compound  space group  case  functional  remark  equilibrium activation energy Q for diffusion via Hf vacancies in the Hf-rich limit, measured from its lowest-energy site [eV]  activation energy for Hf-vacancy-mediated diffusion at equilibrium under B-rich conditions, referenced to the most stable site [eV]
hafnium diboride  P6/mmm, no. 191  W in solid solution, chemical-potential range limited by precipitation of the pure elements or by vacancies forming spontaneously, without other compounds as competing phases  PBEsol on r²SCAN geometries  the same calculation in r2SCAN missed its lab check; may not be converged with the cell's size; this route is in doubt  11.75  8.52